Simulation summary

[PBEsol] H2CoO2 (Cm, monoclinic), with the lattice vectors of H2CdO2: mean nearest-neighbour (NN) spacing = 1.165 Å, average of the 6 shortest interatomic distances from the Co site = 2.142 Å
[PBEsol] Sc3Al2N5 (C2/m, monoclinic), uniaxially strained by +1.5% along [100], zero transverse strain: mean nearest-neighbour (NN) spacing = 2.121 Å, distance from aluminum to the closest atom in its first coordination shell = 2.086 Å, first-shell Al bond distance (max.) = 2.233 Å
[PBE] LiCo2O4 (P2/m, monoclinic), uniaxially strained by +1.5% along [010], zero transverse strain: mean nearest-neighbour (NN) spacing = 1.931 Å, distance from oxygen to the closest atom in its first coordination shell = 1.892 Å, first-shell O bond distance (max.) = 2.164 Å
[PBE] TaNbMo (P3m1, trigonal), with the lattice vectors of TaWMo: mean nearest-neighbour (NN) spacing = 2.764 Å, average of the 8 shortest interatomic distances from the Nb site = 2.786 Å
[PBE] Hf5TaN6 (Amm2, orthorhombic), +1.6% (001) biaxial strain, out-of-plane dimension fixed: mean nearest-neighbour (NN) spacing = 2.257 Å, distance from hafnium to the closest atom in its first coordination shell = 2.254 Å, first-shell Hf bond distance (max.) = 2.320 Å
[PBEsol] Ti3SiO8 (P2/m, monoclinic), -3.6% (001) biaxial strain, out-of-plane dimension fixed: mean nearest-neighbour (NN) spacing = 1.833 Å, distance from titanium to the closest atom in its first coordination shell = 1.872 Å, first-shell Ti bond distance (max.) = 1.958 Å
[PBEsol] CdZnS2 (P3m1), -3.6% uniaxial strain along [1-100], other dimensions held: mean nearest-neighbour (NN) spacing = 2.343 Å, distance from zinc to the closest atom in its first coordination shell = 2.292 Å, first-shell Zn bond distance (max.) = 2.348 Å
[PBEsol] Cd5S4Se (Imm2, orthorhombic), uniaxially strained by +2.4% along [001], zero transverse strain: mean nearest-neighbour (NN) spacing = 2.555 Å, distance from selenium to the closest atom in its first coordination shell = 2.638 Å, first-shell Se bond distance (max.) = 2.648 Å
[PBEsol] YRh3C (Pm-3m, cubic), uniaxially strained by +3% along [111], zero transverse strain: mean nearest-neighbour (NN) spacing = 2.248 Å, distance from rhodium to the closest atom in its first coordination shell = 2.082 Å, first-shell Rh bond distance (max.) = 2.082 Å
[PBEsol] WSiC2 (P3m1, trigonal), +3% [11-20]/[1-100] shear strain: mean nearest-neighbour (NN) spacing = 1.917 Å, distance from tungsten to the closest atom in its first coordination shell = 1.976 Å, first-shell W bond distance (max.) = 2.097 Å
[PBEsol] Ga3Al2As2Sb3 (Imm2, orthorhombic), +3.6% [001]/[010] shear strain: mean nearest-neighbour (NN) spacing = 2.521 Å, distance from arsenic to the closest atom in its first coordination shell = 2.448 Å, first-shell As bond distance (max.) = 2.516 Å
[PBEsol] Ba2NbTiO6 (P4/mmm, tetragonal), +1.8% [100]/[001] shear strain: mean nearest-neighbour (NN) spacing = 2.169 Å, distance from titanium to the closest atom in its first coordination shell = 2.017 Å, first-shell Ti bond distance (max.) = 2.019 Å
[PBEsol] Al6P5N (P31m, trigonal), +2.4% (0001) biaxial strain, out-of-plane dimension fixed: mean nearest-neighbour (NN) spacing = 2.203 Å, distance from nitrogen to the closest atom in its first coordination shell = 1.952 Å, first-shell N bond distance (max.) = 1.987 Å
[PBEsol] defect chalcopyrite HgAl2Te4, with the lattice vectors of HgGa2Te4: mean nearest-neighbour (NN) spacing = 2.658 Å, average of the 4 shortest interatomic distances from the Al site = 2.634 Å
[rev-vdW-DF2] TiMoS2Te2 (P-6m2), +1.5% biaxial strain in the (0001) plane, other dimensions held: mean nearest-neighbour (NN) spacing = 2.612 Å, distance from tellurium to the closest atom in its first coordination shell = 2.767 Å, first-shell Te bond distance (max.) = 2.767 Å
[PBE] GeS2, isolated sheet, both in-plane lattice constants changed by -0.8%: mean nearest-neighbour (NN) spacing = 2.257 Å, geometric thickness (center to center of the outermost atoms) = 2.872 Å, distance from sulfur to the closest atom in its first coordination shell = 2.257 Å, first-shell S bond distance (max.) = 2.257 Å